DFT results

[HSE06 hybrid DFT] hexagonal boron nitride (remark: doubtful: the step to a band edge, which was taken from another method's bands, may not hold here): calculated band-gap energy = 5.55 eV [experiment: band gap 6.5 eV (hexagonal, approximate)]
[r2SCAN-L] TiNb2CN2 in I4/mmm: density of states N(E) averaged over approximately E_F ± 0.2 eV = 0.360 states/eV per atom
[HSE06 hybrid DFT] Li10N3Br in P-6m2, -1% biaxial strain in the (0001) plane: strain perpendicular to the (0001) plane = 0.135 %
[r2SCAN meta-GGA] Cr₂MnSe₄ in P-1, triclinic, (001)-plane biaxial strain: -1% (remark: doubtful): V/N = 20.1 Å3/atom
[rev-vdW-DF2] 1T-HfSe2 in P-3m1, at 6 GPa: V/N = 22.1 Å3/atom
[PET-MAD-S 1.6 (machine-learned potential)] magnesium indium telluride (MgIn₂Te₄) in P-42m, tetragonal: bulk elastic modulus = 27 GPa
[GGA-PBEsol] Mo₅W₂Nb in I4/mmm, tetragonal: V/N = 15.6 Å3/atom
[MACE-MPA-0 (machine-learned potential)] VNbTa₄N₆ in P-6, hexagonal: lowest Γ-point phonon frequency excluding acoustic modes (imaginary reported as negative) = 79.72 1/cm
[HSE06 hybrid DFT] ScRhCuAl in F-43m: bulk elastic modulus = 138 GPa
[HSE06 hybrid DFT] MnCo₄Fe in P3m1, trigonal: V/N = 12.8 Å3/atom
[r2SCAN meta-GGA] Mn₃B₄ in Immm, orthorhombic: magnetic moment per atom = 1.00 Bohr magnetons per atom
[HISS] In2Ga2BAs5 in I-4m2, +3% uniaxial strain along [110]: calculated band-gap energy = 0.82 eV
[r2SCAN+SOC] Ba4SrN2S2 in C2/m: ΔE_f = -1.34 eV/atom
[WC] TaAlPb₂O₆ in Fm-3m, cubic: CBM effective mass = 0.26 m0
[r2SCAN meta-GGA] Sc2AsN in P4/mmm: V/N = 16.3 Å3/atom
[GGA-PBEsol] SnLuLa₂N in P4/mmm, tetragonal: V/N = 23.9 Å3/atom
[r2SCAN-L] pyrochlore Lu2V2O7 in Fd-3m, at 12 GPa: calculated band-gap energy = 0.00 eV
[PET-MAD-S 1.6 (machine-learned potential)] CuCdAu₂Sc₂ in I4/mmm, tetragonal: ΔE_f = -0.54 eV/atom
[TM] In₄Co in I4/mmm, tetragonal: density of states N(E) averaged over approximately E_F ± 0.4 eV = 0.797 states/eV per atom
[BEEF-vdW] InCu₂Sr₂ in Immm, orthorhombic (remark: doubtful: it includes the strain energy of another functional's geometry): ΔE_f = -0.23 eV/atom
[HSE06 hybrid DFT] BaScTe2F in P4/mmm: calculated lowest direct bandgap = 0.899 eV
[DFT-LDA] ZnCd₂CaTe₄ in R3m, rhombohedral: V/N = 33.6 Å3/atom
[Stillinger-Weber (force field)] Zn₃SeTe₂ in Pmm2, orthorhombic: lowest Γ-point phonon frequency excluding acoustic modes (imaginary reported as negative) = 48.09 1/cm
[MS2] ordered ScSi₀.₅Ge₀.₅ in Amm2, orthorhombic, [010]–[001] shear strain: +2.25%: density of states N(E) averaged over approximately E_F ± 0.2 eV = 0.478 states/eV per atom, average Fermi velocity = 4.697 10⁵ m/s